DFT results

r2SCAN+rVV10 predicts that F/c-TaN(100) (single adatom, clean distorted surface) (remark: this method missed its lab check on barriers; the program warned about an electronic state; the slab's magnetism may be an artefact; a soft, vacancy-free slab, unlike the real crystal) has a hopping barrier along the easiest diffusion direction of 0.939 eV and an E$_{d}$ (hopping, second easiest direction) of 1.135 eV.
ωB97M-V//ωB97X-D3(BJ) gives loss of OH⁺ from gaseous PH$_{2}$(OH)⁺ to leave neutral PH$_{2}$ (remark: not checked against measurements) a fragmentation energy at 0 K of 7.61 eV.